Simulation summary

## NaEuPO4 (I-4)
r2SCAN+U, with Eu²⁺ and U = 5 eV results
position of the lowest unoccupied 4f level (r2SCAN+U): 12.4 eV
position of the highest occupied 4f level (r2SCAN+U): 1.7 eV

## rhombohedral SrEu(CO3)2 (R-3, no. 148)
r2SCAN+U, with Eu²⁺ and U = 5 eV results
position of the lowest unoccupied 4f level (r2SCAN+U): 12.8 eV
position of the highest occupied 4f level (r2SCAN+U): 2.2 eV

## monoclinic Eu2(SO4)F2 (C2, no. 5)
r2SCAN+U, with Eu²⁺ and U = 5 eV results
position of the lowest unoccupied 4f level (r2SCAN+U): 13.1 eV
position of the highest occupied 4f level (r2SCAN+U): 2.4 eV

## cubic Eu2IrPd (Fm-3m, no. 225)
r2SCAN+U, with Eu²⁺ and U = 5 eV results
position of the lowest unoccupied 4f level (r2SCAN+U): 9.4 eV
position of the highest occupied 4f level (r2SCAN+U): -0.6 eV

## tetragonal PbEuTe2 (P4/mmm, no. 123)
r2SCAN+U, with Eu²⁺ and U = 5 eV results
position of the lowest unoccupied 4f level (r2SCAN+U): 9.4 eV
position of the highest occupied 4f level (r2SCAN+U): -0.7 eV

## Eu2BN2Br (R-3m)
r2SCAN+U, with Eu²⁺ and U = 5 eV results
position of the lowest unoccupied 4f level (r2SCAN+U): 11.2 eV
position of the highest occupied 4f level (r2SCAN+U): 1.0 eV

## orthorhombic LiEuCl3 (Cmcm, no. 63)
r2SCAN+U, with Eu²⁺ and U = 5 eV results
position of the lowest unoccupied 4f level (r2SCAN+U): 12.1 eV
position of the highest occupied 4f level (r2SCAN+U): 1.6 eV

## monoclinic EuBi2O4 (C2/m, no. 12)
r2SCAN+U, with Eu²⁺ and U = 5 eV results
position of the lowest unoccupied 4f level (r2SCAN+U): 9.6 eV
position of the highest occupied 4f level (r2SCAN+U): -0.1 eV

## trigonal Eu2AlH6Cl (P-3m1, no. 164)
r2SCAN+U, with Eu²⁺ and U = 5 eV results
position of the lowest unoccupied 4f level (r2SCAN+U): 9.3 eV
position of the highest occupied 4f level (r2SCAN+U): -1.1 eV

## hexagonal EuTe (P63/mmc, no. 194)
r2SCAN+U, with Eu²⁺ and U = 5 eV results
position of the lowest unoccupied 4f level (r2SCAN+U): 9.3 eV
position of the highest occupied 4f level (r2SCAN+U): -1.1 eV

## tetragonal Eu2Pd5Au (P4/mmm, no. 123)
r2SCAN+U, with Eu²⁺ and U = 5 eV results
position of the lowest unoccupied 4f level (r2SCAN+U): 9.4 eV
position of the highest occupied 4f level (r2SCAN+U): -0.5 eV

## rhombohedral Eu2BN2Cl (R-3m, no. 166)
r2SCAN+U, with Eu²⁺ and U = 5 eV results
position of the lowest unoccupied 4f level (r2SCAN+U): 11.2 eV
position of the highest occupied 4f level (r2SCAN+U): 1.0 eV